Computed values

| Formula | Case | Theory | Remark | Net spin on all the C atoms [electrons] | Net spin on all the N atoms [electrons] | Net spin on all the Si atoms [electrons] |
|---|---|---|---|---|---|---|
| 4H-silicon carbide | Si(C)-N(C) complex, 4H polytype, C(h) and C(k) sites, q = 0, S = 1/2, symmetry ~Cs | PBEsol on HSE06 geometries | this charge is never the stable one | 0.27 | 0.05 | 0.67 |